Calculated properties

Al4ZrTiO10 in Amm2; rigid-ion Morse (force field); θD from elastic constants 682.4 K
(010) ordered W0.5Mo0.5 surface in Cmmm, 8.9 Å thick layer; rev-vdW-DF2; computed VBM–CBM gap 0.00 eV
Cd3ZnCl8 in C2/m, sheet, 1 layer; PBE+D3(BJ); formation enthalpy -1.14 eV/atom
HfZrS2Te2 in Pm, nanosheet, 1-layer; LDA (remark: doubtful: it includes the strain energy of another functional's geometry); formation enthalpy -1.25 eV/atom
Ta4Nb2N3 in C2/m; SevenNet-0 (machine-learned potential); bulk modulus K 299 GPa
2H-WTe2 in P63/mmc, sheet, 2 layers; B3LYP; CBM depth below vacuum 3.25 eV
Al7P2As2Sb3 in R3m; MACE-MPA-0 (machine-learned potential); elastic tensor component C44 27.31 GPa; ν_VRH 0.315; empirically predicted hardness HV 4.462 GPa
(11-20) SrAuBi surface in P63/mmc, 9.8 Å thick layer; PBE; mean distance to the closest neighbouring atom 2.949 Å; extent of the slab's atomic coordinates along the surface normal 8.054 Å; separation of the closest pair of atoms 2.762 Å
(10-10) Al5GaAs6 surface in P31m, 12.1 Å thick layer; PBEsol; ionisation energy 5.36 eV
(11-20) wurtzite SnC surface in P63mc, hydrogen-terminated film, 3.5 Å thick; PBE0@PBE; computed smallest valence-to-conduction band gap at the same k-point 5.683 eV
Ba2LaCu2TlO7 in Pmm2, neutral vacant copper site (Va_Cu), supercell size: 26 atoms, reference: pure elements; MACE-MPA-0 (machine-learned potential); formation energy 1.01 eV
In2PAs in R3m, Si substituting for In (next to 4 As), 25% Si; PBEsol (remark: doubtful); net magnetic moment of the simulation cell (spin only) 0.089 Bohr magnetons; maximum local spin moment 0.025 Bohr magnetons